First-principles data

Task: estimate the r²SCAN + SOC result for CsBa(BH₄)₃ (space group P2₁2₁2, orthorhombic).
Answer: spin splitting ΔEVB 0.00 meV and conduction-band spin splitting 28 meV